Relaxed structures from a DFT study of C at the Σ11 (332)[1-10] symmetric tilt grain boundary in bcc W

They can include metastable forms and reference structures, such as a clean host or a free molecule. Learned potentials proposed many of the starting structures, and made any amorphous part.

A periodic cell (CW152), relaxed in r2SCAN with the first 24 atoms held:
153
Lattice="8.9633 5.2552 0 -8.9633 5.2552 0 0 0 26.1958" pbc="T T T"
W 0.105 1.086 0.638
W -4.376 6.341 0.638
W 0.105 6.341 0.638
W 4.587 6.341 0.638
W -6.621 4.921 0.999
W -2.139 4.921 0.999
W 2.342 4.921 0.999
W 6.824 4.921 0.999
W -4.327 3.473 1.905
W 0.154 3.473 1.905
W 4.636 3.473 1.905
W 0.154 8.728 1.905
W -0.154 0.846 24.291
W -4.636 6.1 24.291
W -0.154 6.101 24.291
W 4.327 6.101 24.291
W -2.342 2.294 25.197
W 2.139 2.294 25.197
W -2.342 7.549 25.197
W 2.139 7.549 25.197
W -4.587 3.714 25.558
W -0.105 3.714 25.558
W 4.376 3.714 25.558
W -0.105 8.969 25.558
W -2.1 2.032 2.466
W 2.383 2.032 2.467
W -2.099 7.287 2.467
W 2.383 7.286 2.465
W 0.129 0.596 3.191
W -4.352 5.851 3.191
W 0.129 5.851 3.19
W 4.611 5.851 3.19
W -6.584 4.417 3.818
W -2.102 4.416 3.819
W 2.379 4.416 3.82
W 6.862 4.416 3.817
W -4.349 2.99 4.537
W 0.132 2.99 4.536
W 4.615 2.989 4.534
W 0.134 8.244 4.537
W -2.111 1.554 5.184
W 2.369 1.552 5.185
W -2.111 6.808 5.184
W 2.369 6.808 5.184
W 0.129 0.119 5.863
W -4.351 5.372 5.863
W 0.129 5.374 5.863
W 4.613 5.375 5.859
W -6.597 3.942 6.544
W -2.114 3.941 6.544
W 2.365 3.941 6.537
W -2.113 9.198 6.538
W 0.124 2.509 7.22
W -4.358 7.76 7.214
W 0.124 7.763 7.218
W 4.602 7.763 7.218
W -6.604 6.326 7.896
W -2.122 6.328 7.893
W 2.357 6.331 7.892
W 6.842 6.332 7.898
W 4.596 4.897 8.534
W 0.115 10.153 8.55
W -4.367 4.886 8.553
W 0.118 4.897 8.551
W -2.113 8.716 9.245
W -2.135 3.465 9.266
W 2.355 3.462 9.255
W 2.352 8.715 9.265
W 0.105 2.033 9.897
W -4.372 7.263 9.884
W 0.102 7.293 9.896
W 4.588 7.283 9.895
W 2.34 5.833 10.642
W -6.619 5.857 10.616
W -2.141 5.854 10.621
W 6.828 5.862 10.625
W 4.7 4.346 11.117
W -4.379 4.405 11.205
W 0.06 4.412 11.181
W 0.105 9.679 11.191
W 2.296 3.028 12.038
W -2.188 2.951 12.101
W -2.152 8.2 12.082
W 2.277 8.309 12.067
C 3.171 5.017 12.413
W 0.065 1.555 12.464
W -4.419 6.803 12.458
W 0.079 6.81 12.458
W 4.479 6.77 12.456
W -4.573 4.149 13.749
W -0.101 4.171 13.742
W -0.097 9.432 13.741
W 4.477 4.083 13.77
W -6.811 5.589 14.083
W -2.343 5.58 14.114
W 2.137 5.586 14.141
W 6.642 5.605 14.119
W -0.123 1.785 15.02
W -4.612 7.001 15.032
W -0.15 7.038 15.014
W 4.375 7.032 15.022
W -2.361 3.222 15.589
W 2.131 3.218 15.586
W -2.364 8.48 15.593
W 2.108 8.465 15.569
W -4.608 4.647 16.307
W -0.124 4.659 16.307
W 4.357 4.657 16.32
W -0.118 9.913 16.299
W -6.855 6.085 16.934
W -2.373 6.086 16.94
W 2.108 6.094 16.937
W 6.598 6.087 16.938
W -0.128 2.263 17.65
W -0.132 7.518 17.649
W -4.611 7.515 17.654
W 4.351 7.519 17.652
W -2.372 3.698 18.303
W 2.108 3.699 18.298
W -2.37 8.954 18.305
W 2.108 8.954 18.297
W -4.617 5.131 18.979
W -0.134 5.134 18.979
W 4.349 5.134 18.983
W -0.134 10.387 18.978
W 2.105 1.312 19.655
W -2.377 6.565 19.657
W 2.105 6.566 19.657
W 6.587 6.566 19.657
W -4.621 2.746 20.334
W -0.139 2.745 20.334
W 4.341 2.746 20.334
W -0.139 8 20.333
W -6.86 4.178 21.011
W -2.377 4.178 21.012
W 2.103 4.179 21.013
W 6.586 4.178 21.013
W -0.14 0.361 21.66
W -4.621 5.617 21.661
W -0.14 5.617 21.662
W 4.343 5.616 21.661
W -2.384 1.788 22.379
W 2.098 1.787 22.377
W -2.384 7.044 22.379
W 2.098 7.044 22.378
W -4.616 3.223 23.006
W -0.134 3.223 23.007
W 4.347 3.223 23.007
W -0.134 8.478 23.006
W -6.867 4.66 23.73
W -2.385 4.66 23.731
W 2.097 4.659 23.729
W 6.579 4.66 23.731

A periodic cell (CW152), relaxed in r2SCAN with the first 24 atoms held:
153
Lattice="8.9633 5.2552 0 -8.9633 5.2552 0 0 0 26.1958" pbc="T T T"
W 0.105 1.086 0.638
W -4.376 6.341 0.638
W 0.105 6.341 0.638
W 4.587 6.341 0.638
W -6.621 4.921 0.999
W -2.139 4.921 0.999
W 2.342 4.921 0.999
W 6.824 4.921 0.999
W -4.327 3.473 1.905
W 0.154 3.473 1.905
W 4.636 3.473 1.905
W 0.154 8.728 1.905
W -0.154 0.846 24.291
W -4.636 6.1 24.291
W -0.154 6.101 24.291
W 4.327 6.101 24.291
W -2.342 2.294 25.197
W 2.139 2.294 25.197
W -2.342 7.549 25.197
W 2.139 7.549 25.197
W -4.587 3.714 25.558
W -0.105 3.714 25.558
W 4.376 3.714 25.558
W -0.105 8.969 25.558
W -2.103 2.033 2.466
W 2.378 2.033 2.465
W -2.102 7.287 2.467
W 2.379 7.287 2.465
W 0.122 0.597 3.19
W -4.361 5.852 3.189
W 0.122 5.851 3.19
W 4.603 5.852 3.19
W -6.592 4.417 3.818
W -2.11 4.417 3.817
W 2.371 4.418 3.818
W 6.853 4.418 3.817
W -4.361 2.99 4.536
W 0.121 2.991 4.536
W 4.602 2.991 4.534
W 0.123 8.246 4.535
W -2.126 1.555 5.184
W 2.356 1.554 5.183
W -2.126 6.81 5.18
W 2.356 6.809 5.184
W 0.114 0.12 5.862
W -4.368 5.375 5.861
W 0.113 5.376 5.862
W 4.596 5.376 5.861
W -6.616 3.942 6.541
W -2.134 3.942 6.539
W 2.347 3.943 6.539
W -2.133 9.198 6.535
W 0.102 2.509 7.217
W -4.383 7.765 7.212
W 0.103 7.766 7.215
W 4.582 7.764 7.218
W -6.63 6.329 7.892
W -2.147 6.33 7.892
W 2.337 6.333 7.894
W 6.818 6.333 7.896
W -4.393 4.892 8.543
W 0.092 4.894 8.545
W 4.567 4.897 8.544
W 0.091 10.152 8.547
W -2.158 8.729 9.243
W -2.154 3.462 9.258
W 2.32 3.468 9.26
W 2.326 8.72 9.268
W 0.077 2.028 9.894
W -4.412 7.288 9.874
W 0.079 7.29 9.883
W 4.561 7.289 9.896
W 6.793 5.849 10.616
W -6.649 5.854 10.615
W -2.165 5.85 10.587
W 2.304 5.862 10.62
W -4.397 4.409 11.176
W 0.072 4.403 11.18
W 4.536 4.42 11.178
W 0.085 9.668 11.198
W -2.236 8.223 11.966
W -2.194 2.971 12.092
W 2.272 2.961 12.081
W 2.279 8.217 12.094
W -4.473 6.792 12.434
W 0.036 1.54 12.452
W 0.058 6.757 12.456
W 4.522 6.803 12.455
W -4.563 4.178 13.732
W -0.077 4.165 13.746
W 4.421 4.164 13.738
C -1.403 7.638 13.775
W -0.132 9.394 13.76
W -6.812 5.58 14.104
W 2.183 5.574 14.105
W -2.306 5.669 14.129
W 6.624 5.665 14.121
W -0.111 1.767 15.002
W -4.618 7.035 15.002
W 4.373 7.045 15.005
W 0.045 6.957 15.118
W -2.323 8.451 15.547
W -2.345 3.225 15.574
W 2.14 3.219 15.576
W 2.155 8.493 15.587
W -0.094 4.622 16.32
W -4.572 4.662 16.295
W 4.384 4.658 16.298
W -0.093 9.909 16.313
W -6.831 6.091 16.932
W -2.337 6.086 16.937
W 6.614 6.083 16.932
W 2.162 6.078 16.961
W -0.11 2.254 17.648
W -4.582 7.52 17.639
W 4.377 7.521 17.647
W -0.103 7.521 17.677
W -2.352 3.695 18.301
W 2.133 3.694 18.305
W -2.354 8.953 18.3
W 2.138 8.957 18.304
W -4.592 5.135 18.975
W -0.113 5.127 18.986
W 4.372 5.129 18.979
W -0.115 10.389 18.982
W 2.124 1.31 19.653
W -2.36 6.566 19.659
W 2.127 6.566 19.662
W 6.602 6.566 19.653
W -4.605 2.744 20.334
W -0.124 2.742 20.335
W 4.358 2.743 20.332
W -0.123 8 20.34
W -6.843 4.179 21.014
W -2.365 4.177 21.011
W 2.119 4.177 21.013
W 6.599 4.177 21.012
W -0.129 0.361 21.661
W -4.61 5.616 21.66
W -0.128 5.616 21.663
W 4.354 5.615 21.66
W -2.376 1.787 22.378
W 2.106 1.788 22.378
W -2.376 7.042 22.377
W 2.107 7.043 22.381
W -4.608 3.221 23.007
W -0.127 3.222 23.006
W 4.354 3.222 23.006
W -0.127 8.478 23.008
W -6.863 4.66 23.731
W -2.381 4.659 23.731
W 2.1 4.658 23.731
W 6.582 4.659 23.732

A periodic cell (CW152), relaxed in r2SCAN with the first 24 atoms held:
153
Lattice="8.9633 5.2552 0 -8.9633 5.2552 0 0 0 26.1958" pbc="T T T"
W 0.105 1.086 0.638
W -4.376 6.341 0.638
W 0.105 6.341 0.638
W 4.587 6.341 0.638
W -6.621 4.921 0.999
W -2.139 4.921 0.999
W 2.342 4.921 0.999
W 6.824 4.921 0.999
W -4.327 3.473 1.905
W 0.154 3.473 1.905
W 4.636 3.473 1.905
W 0.154 8.728 1.905
W -0.154 0.846 24.291
W -4.636 6.1 24.291
W -0.154 6.101 24.291
W 4.327 6.101 24.291
W -2.342 2.294 25.197
W 2.139 2.294 25.197
W -2.342 7.549 25.197
W 2.139 7.549 25.197
W -4.587 3.714 25.558
W -0.105 3.714 25.558
W 4.376 3.714 25.558
W -0.105 8.969 25.558
W -2.101 2.02 2.463
W 2.382 2.022 2.467
W -2.1 7.276 2.461
W 2.38 7.276 2.465
W 0.127 0.583 3.192
W -4.352 5.838 3.19
W 0.129 5.837 3.193
W 4.61 5.839 3.193
W -6.585 4.397 3.821
W -2.102 4.397 3.819
W 2.379 4.397 3.82
W 6.862 4.399 3.818
W -4.351 2.963 4.535
W 0.131 2.966 4.536
W 4.614 2.967 4.529
W 0.133 8.221 4.535
W -2.112 1.524 5.189
W 2.366 1.526 5.184
W -2.109 6.78 5.183
W 2.367 6.779 5.188
W 0.13 0.089 5.867
W -4.352 5.339 5.857
W 0.133 5.339 5.864
W 4.606 5.341 5.864
W -6.6 3.903 6.545
W -2.118 3.902 6.538
W 2.36 3.903 6.547
W -2.113 9.161 6.539
W 0.123 2.471 7.223
W -4.358 7.725 7.194
W 0.123 7.724 7.221
W 4.598 7.711 7.218
W -6.604 6.282 7.902
W -2.1 6.276 7.878
W 2.354 6.275 7.911
W 6.828 6.282 7.901
W -4.367 4.822 8.531
W 4.593 4.837 8.549
W 0.107 4.848 8.557
W 0.113 10.105 8.552
W -2.147 3.408 9.262
W 2.348 3.392 9.331
W -2.113 8.677 9.263
W 2.35 8.664 9.263
W -4.24 7.167 9.777
W 0.05 1.98 9.881
W 0.1 7.236 9.9
W 4.572 7.216 9.901
W 2.318 5.816 10.647
W -6.647 5.861 10.621
W -2.129 5.786 10.651
W 6.788 5.779 10.65
C 3.203 2.515 11.098
W -4.388 4.335 11.153
W 0.085 4.34 11.162
W 4.541 4.29 11.171
W 0.103 9.588 11.167
W -2.21 2.913 12.131
W 2.297 8.209 12.125
W -2.18 8.15 12.188
W -0.011 1.477 12.427
W -4.457 6.721 12.417
W 0.062 6.756 12.469
W 4.502 6.752 12.457
W 2.163 2.912 12.858
W -4.574 4.236 13.725
W -0.123 4.244 13.727
W -0.107 9.487 13.73
W 4.387 4.252 13.752
W -6.808 5.645 14.183
W -2.343 5.682 14.162
W 2.13 5.707 14.165
W 6.627 5.661 14.168
W -0.12 1.863 14.978
W -4.598 7.115 14.988
W -0.145 7.119 14.997
W 4.358 7.116 14.995
W -2.362 3.288 15.578
W 2.118 3.283 15.628
W -2.371 8.544 15.595
W 2.112 8.538 15.584
W -4.603 4.714 16.301
W -0.125 4.72 16.307
W 4.358 4.723 16.313
W -0.119 9.976 16.3
W -6.848 6.142 16.938
W -2.373 6.145 16.943
W 2.108 6.15 16.943
W 6.598 6.149 16.938
W -0.13 2.315 17.645
W -0.133 7.571 17.646
W 4.354 7.571 17.644
W -4.611 7.57 17.651
W -2.371 3.747 18.302
W 2.11 3.746 18.312
W -2.373 9.005 18.304
W 2.109 9 18.304
W -4.617 5.176 18.98
W -0.134 5.176 18.983
W 4.348 5.178 18.985
W -0.131 10.432 18.978
W 2.105 1.349 19.66
W -2.377 6.605 19.658
W 2.104 6.607 19.655
W 6.586 6.606 19.656
W -4.62 2.779 20.334
W -0.14 2.777 20.332
W 4.345 2.778 20.334
W -0.14 8.034 20.334
W -6.86 4.207 21.015
W -2.378 4.207 21.013
W 2.104 4.207 21.016
W 6.587 4.207 21.014
W -0.139 0.385 21.66
W -4.621 5.64 21.66
W -0.139 5.64 21.66
W 4.341 5.641 21.661
W -2.383 1.808 22.378
W 2.098 1.808 22.378
W -2.384 7.062 22.38
W 2.098 7.064 22.38
W -4.616 3.236 23.007
W -0.135 3.235 23.009
W 4.348 3.235 23.009
W -0.135 8.49 23.008
W -6.867 4.671 23.729
W -2.385 4.67 23.728
W 2.096 4.67 23.729
W 6.578 4.671 23.728

A periodic cell (CW152), relaxed in r2SCAN with the first 24 atoms held:
153
Lattice="8.9633 5.2552 0 -8.9633 5.2552 0 0 0 26.1958" pbc="T T T"
W 0.105 1.086 0.638
W -4.376 6.341 0.638
W 0.105 6.341 0.638
W 4.587 6.341 0.638
W -6.621 4.921 0.999
W -2.139 4.921 0.999
W 2.342 4.921 0.999
W 6.824 4.921 0.999
W -4.327 3.473 1.905
W 0.154 3.473 1.905
W 4.636 3.473 1.905
W 0.154 8.728 1.905
W -0.154 0.846 24.291
W -4.636 6.1 24.291
W -0.154 6.101 24.291
W 4.327 6.101 24.291
W -2.342 2.294 25.197
W 2.139 2.294 25.197
W -2.342 7.549 25.197
W 2.139 7.549 25.197
W -4.587 3.714 25.558
W -0.105 3.714 25.558
W 4.376 3.714 25.558
W -0.105 8.969 25.558
W -2.102 2.033 2.467
W 2.38 2.034 2.464
W -2.102 7.289 2.466
W 2.379 7.288 2.465
W 0.123 0.598 3.188
W -4.36 5.853 3.187
W 0.123 5.853 3.188
W 4.604 5.853 3.187
W -6.591 4.419 3.814
W -2.109 4.419 3.814
W 2.373 4.42 3.816
W 6.854 4.42 3.815
W -4.36 2.993 4.533
W 0.124 2.993 4.533
W 4.604 2.993 4.532
W 0.123 8.249 4.533
W -2.124 1.557 5.178
W 2.358 1.558 5.181
W -2.124 6.813 5.178
W 2.357 6.812 5.181
W 0.116 0.122 5.859
W -4.366 5.38 5.856
W 0.115 5.38 5.859
W 4.596 5.378 5.859
W -6.615 3.946 6.535
W -2.131 3.947 6.53
W 2.35 3.947 6.536
W -2.132 9.2 6.535
W 0.105 2.515 7.211
W -4.378 7.77 7.214
W 0.102 7.768 7.215
W 4.583 7.769 7.209
W -6.626 6.337 7.887
W -2.141 6.337 7.889
W 2.337 6.335 7.89
W 6.822 6.334 7.885
W -4.395 4.9 8.535
W 0.098 4.901 8.544
W 4.571 4.899 8.541
W 0.097 10.155 8.542
W -2.153 3.475 9.235
W 2.329 3.473 9.26
W -2.149 8.732 9.253
W 2.322 8.724 9.254
W 0.083 2.04 9.885
W -4.404 7.298 9.879
W 0.088 7.298 9.892
W 4.558 7.289 9.875
W 6.8 5.85 10.585
W -6.649 5.869 10.605
W -2.168 5.861 10.573
W 2.317 5.864 10.619
W -4.443 4.427 11.158
W 0.096 4.432 11.187
W 4.556 4.418 11.184
W 0.094 9.684 11.191
W -2.206 2.979 11.957
W -2.191 8.242 12.006
W 2.27 2.975 12.085
W 2.3 8.236 12.087
W -4.444 6.79 12.448
W 4.526 6.787 12.44
W 0.035 1.553 12.457
W 0.038 6.804 12.471
C -2.284 4.056 13.734
W 4.414 4.139 13.735
W -0.07 9.394 13.733
W -4.363 4.114 13.751
W -0.209 4.116 13.762
W -2.28 6.072 13.995
W -6.777 5.537 14.068
W 2.163 5.551 14.081
W 6.65 5.569 14.122
W -0.084 1.723 15.035
W -4.642 7.022 15.015
W -0.016 7.026 15.038
W 4.376 6.99 15.016
W -2.328 3.217 15.643
W 2.12 3.213 15.564
W -2.337 8.48 15.589
W 2.182 8.478 15.562
W 4.371 4.638 16.302
W -4.582 4.66 16.321
W -0.09 4.662 16.332
W -0.086 9.89 16.308
W -6.835 6.077 16.943
W 2.152 6.076 16.947
W 6.617 6.067 16.949
W -2.344 6.092 16.952
W -4.594 7.516 17.648
W -0.107 2.252 17.66
W -0.099 7.518 17.657
W 4.375 7.508 17.654
W -2.353 3.698 18.33
W 2.127 3.691 18.302
W 2.136 8.947 18.302
W -2.354 8.951 18.307
W -4.598 5.127 18.987
W -0.112 5.127 18.991
W 4.368 5.123 18.982
W -0.115 10.379 18.983
W 2.121 1.305 19.658
W -2.36 6.565 19.66
W 2.124 6.561 19.66
W 6.603 6.561 19.663
W -4.609 2.738 20.34
W -0.122 2.738 20.34
W 4.356 2.74 20.335
W -0.125 7.996 20.337
W -6.846 4.175 21.015
W -2.365 4.175 21.021
W 2.117 4.174 21.015
W 6.598 4.174 21.016
W -0.129 0.358 21.665
W -4.61 5.613 21.665
W -0.13 5.612 21.665
W 4.352 5.613 21.664
W -2.376 1.786 22.38
W 2.106 1.785 22.381
W -2.376 7.042 22.381
W 2.105 7.04 22.381
W -4.61 3.221 23.008
W -0.127 3.221 23.009
W 4.354 3.22 23.008
W -0.127 8.475 23.008
W -6.863 4.657 23.733
W -2.381 4.657 23.736
W 2.1 4.657 23.732
W 6.581 4.658 23.734

A periodic cell (CW152), relaxed in r2SCAN with the first 24 atoms held:
153
Lattice="8.9633 5.2552 0 -8.9633 5.2552 0 0 0 26.1958" pbc="T T T"
W 0.105 1.086 0.638
W -4.376 6.341 0.638
W 0.105 6.341 0.638
W 4.587 6.341 0.638
W -6.621 4.921 0.999
W -2.139 4.921 0.999
W 2.342 4.921 0.999
W 6.824 4.921 0.999
W -4.327 3.473 1.905
W 0.154 3.473 1.905
W 4.636 3.473 1.905
W 0.154 8.728 1.905
W -0.154 0.846 24.291
W -4.636 6.1 24.291
W -0.154 6.101 24.291
W 4.327 6.101 24.291
W -2.342 2.294 25.197
W 2.139 2.294 25.197
W -2.342 7.549 25.197
W 2.139 7.549 25.197
W -4.587 3.714 25.558
W -0.105 3.714 25.558
W 4.376 3.714 25.558
W -0.105 8.969 25.558
W -2.103 2.021 2.461
W 2.38 2.022 2.466
W -2.102 7.276 2.463
W 2.38 7.276 2.465
W 0.124 0.583 3.189
W -4.357 5.838 3.191
W 0.124 5.838 3.192
W 4.604 5.838 3.192
W -6.588 4.398 3.82
W -2.108 4.4 3.818
W 2.374 4.397 3.818
W 6.855 4.397 3.818
W -4.358 2.967 4.535
W 0.125 2.968 4.528
W 4.606 2.966 4.535
W 0.126 8.22 4.534
W -2.126 1.526 5.18
W 2.364 1.527 5.184
W -2.122 6.781 5.187
W 2.363 6.78 5.188
W 0.119 0.083 5.855
W -4.364 5.345 5.866
W 0.126 5.343 5.862
W 4.595 5.34 5.863
W -6.607 3.905 6.545
W -2.135 3.909 6.537
W 2.358 3.904 6.546
W -2.126 9.156 6.536
W 0.104 2.471 7.183
W -4.373 7.727 7.22
W 0.115 7.712 7.216
W 4.588 7.726 7.22
W -6.621 6.285 7.901
W -2.126 6.284 7.897
W 2.352 6.28 7.909
W 6.797 6.275 7.873
W 0.099 4.841 8.541
W 0.102 10.076 8.529
W 4.587 4.846 8.552
W -4.386 4.855 8.556
W -2.164 3.43 9.259
W 2.341 3.392 9.315
W -2.125 8.662 9.26
W 2.344 8.669 9.269
W -0.056 1.912 9.751
W -4.332 7.233 9.875
W 0.105 7.215 9.899
W 4.575 7.242 9.902
W 2.354 5.814 10.636
W 6.787 5.785 10.641
W -2.127 5.789 10.654
W -6.618 5.906 10.661
C 1.424 2.53 11.086
W 0.142 4.293 11.149
W 0.104 9.581 11.145
W 4.589 4.332 11.165
W -4.379 4.351 11.179
W -2.166 8.154 12.124
W 2.304 8.216 12.112
W -2.21 2.914 12.179
W 0.021 1.464 12.386
W -4.444 6.757 12.447
W 0.088 6.747 12.462
W 4.511 6.761 12.459
W 2.251 2.899 12.944
W -4.558 4.235 13.74
W 4.423 4.237 13.742
W -0.087 4.255 13.723
W -0.085 9.495 13.716
W -6.797 5.645 14.202
W -2.323 5.664 14.161
W 2.176 5.715 14.165
W 6.66 5.674 14.153
W -0.094 1.865 14.965
W -4.568 7.106 15.018
W -0.118 7.117 14.995
W 4.389 7.114 14.997
W -2.332 3.283 15.582
W 2.147 3.283 15.647
W -2.344 8.544 15.589
W 2.134 8.534 15.588
W -4.582 4.71 16.31
W -0.103 4.721 16.306
W 4.384 4.721 16.317
W -0.099 9.973 16.296
W -6.832 6.138 16.947
W -2.347 6.143 16.949
W 2.131 6.148 16.946
W 6.621 6.147 16.938
W -0.112 2.312 17.646
W -0.115 7.57 17.645
W 4.373 7.568 17.646
W -4.591 7.566 17.658
W -2.353 3.746 18.304
W 2.123 3.745 18.318
W -2.353 9.002 18.304
W 2.126 8.998 18.307
W -4.601 5.172 18.984
W -0.119 5.175 18.985
W 4.365 5.176 18.987
W -0.116 10.431 18.978
W 2.118 1.347 19.664
W -2.363 6.604 19.661
W 2.118 6.606 19.657
W 6.599 6.604 19.657
W -4.608 2.776 20.335
W -0.13 2.775 20.333
W 4.356 2.777 20.336
W -0.128 8.033 20.335
W -6.85 4.205 21.016
W -2.368 4.206 21.014
W 2.114 4.206 21.019
W 6.597 4.206 21.015
W -0.132 0.384 21.661
W -4.613 5.638 21.662
W -0.131 5.639 21.662
W 4.349 5.64 21.662
W -2.378 1.807 22.379
W 2.104 1.807 22.379
W -2.378 7.062 22.38
W 2.104 7.063 22.381
W -4.61 3.235 23.009
W -0.129 3.235 23.01
W 4.354 3.235 23.01
W -0.129 8.49 23.009
W -6.865 4.67 23.73
W -2.382 4.67 23.728
W 2.099 4.669 23.732
W 6.58 4.671 23.729

A periodic cell (CW152), relaxed in r2SCAN with the first 24 atoms held:
153
Lattice="8.9633 5.2552 0 -8.9633 5.2552 0 0 0 26.1958" pbc="T T T"
W 0.105 1.086 0.638
W -4.376 6.341 0.638
W 0.105 6.341 0.638
W 4.587 6.341 0.638
W -6.621 4.921 0.999
W -2.139 4.921 0.999
W 2.342 4.921 0.999
W 6.824 4.921 0.999
W -4.327 3.473 1.905
W 0.154 3.473 1.905
W 4.636 3.473 1.905
W 0.154 8.728 1.905
W -0.154 0.846 24.291
W -4.636 6.1 24.291
W -0.154 6.101 24.291
W 4.327 6.101 24.291
W -2.342 2.294 25.197
W 2.139 2.294 25.197
W -2.342 7.549 25.197
W 2.139 7.549 25.197
W -4.587 3.714 25.558
W -0.105 3.714 25.558
W 4.376 3.714 25.558
W -0.105 8.969 25.558
W -2.103 2.021 2.461
W 2.38 2.02 2.462
W -2.101 7.277 2.461
W 2.379 7.28 2.461
W 0.123 0.584 3.191
W -4.356 5.839 3.19
W 0.123 5.839 3.189
W 4.607 5.839 3.191
W -6.589 4.399 3.817
W -2.106 4.401 3.818
W 2.375 4.401 3.813
W 6.856 4.4 3.819
W -4.355 2.969 4.532
W 0.124 2.967 4.531
W 4.609 2.967 4.53
W 0.124 8.224 4.533
W -2.121 1.528 5.186
W 2.361 1.525 5.183
W -2.121 6.783 5.186
W 2.362 6.787 5.176
W 0.118 0.087 5.861
W -4.359 5.342 5.86
W 0.121 5.345 5.855
W 4.602 5.344 5.857
W -6.609 3.913 6.535
W -2.124 3.908 6.541
W 2.355 3.912 6.516
W -2.132 9.163 6.543
W 0.108 2.467 7.206
W -4.37 7.723 7.207
W 0.101 7.731 7.217
W 4.601 7.728 7.218
W -6.616 6.277 7.886
W -2.135 6.283 7.897
W 2.347 6.303 7.867
W 6.826 6.283 7.899
W -4.369 4.841 8.546
W 0.097 4.857 8.532
W 4.583 4.854 8.538
W 0.089 10.097 8.546
W 2.338 3.407 9.203
W -2.118 3.417 9.283
W -2.17 8.673 9.288
W 2.34 8.704 9.252
W 0.077 1.928 9.859
W -4.37 7.181 9.858
W 0.058 7.243 9.887
W 4.604 7.242 9.889
W 2.322 6.014 10.547
W -6.637 5.791 10.651
W -2.15 5.785 10.662
W 6.787 5.782 10.663
C 2.315 4.061 11.216
W -4.375 4.319 11.17
W 0.233 4.279 11.151
W 4.415 4.272 11.166
W 0.078 9.568 11.168
W -2.188 2.886 12.135
W -2.201 8.132 12.124
W 2.29 8.182 12.185
W 0.026 1.456 12.415
W -4.485 6.721 12.432
W 0.062 6.724 12.466
W 4.492 6.723 12.464
W 2.223 2.862 12.906
W -4.563 4.226 13.736
W -0.104 4.241 13.723
W -0.092 9.477 13.735
W 4.443 4.226 13.763
W -6.8 5.616 14.218
W -2.332 5.665 14.166
W 2.162 5.714 14.22
W 6.66 5.67 14.176
W -0.092 1.857 14.975
W -4.575 7.093 15.006
W -0.119 7.109 14.997
W 4.385 7.109 14.999
W -2.34 3.282 15.583
W 2.143 3.274 15.637
W -2.348 8.535 15.599
W 2.133 8.533 15.606
W -4.584 4.702 16.314
W -0.109 4.709 16.311
W 4.382 4.71 16.325
W -0.104 9.964 16.309
W -2.351 6.136 16.948
W 2.128 6.138 16.95
W 6.618 6.142 16.943
W -6.833 6.133 16.953
W -0.113 2.307 17.648
W -4.595 7.56 17.657
W -0.118 7.563 17.651
W 4.371 7.562 17.652
W -2.355 3.74 18.308
W 2.123 3.74 18.319
W -2.356 8.995 18.311
W 2.123 8.991 18.314
W -4.602 5.168 18.986
W -0.121 5.17 18.988
W 4.363 5.171 18.991
W -0.118 10.425 18.984
W 2.116 1.343 19.666
W -2.365 6.599 19.663
W 2.115 6.601 19.662
W 6.598 6.6 19.661
W -4.61 2.773 20.338
W -0.13 2.772 20.335
W 4.354 2.773 20.338
W -0.13 8.028 20.339
W -6.85 4.203 21.019
W -2.368 4.202 21.017
W 2.113 4.203 21.02
W 6.596 4.202 21.018
W -0.133 0.381 21.663
W -4.613 5.636 21.664
W -0.133 5.636 21.663
W 4.348 5.637 21.663
W -2.378 1.804 22.38
W 2.103 1.806 22.381
W -2.379 7.059 22.382
W 2.103 7.061 22.383
W -4.611 3.234 23.01
W -0.13 3.233 23.011
W 4.353 3.233 23.011
W -0.13 8.489 23.01
W -6.865 4.669 23.731
W -2.382 4.668 23.73
W 2.098 4.668 23.732
W 6.58 4.669 23.729
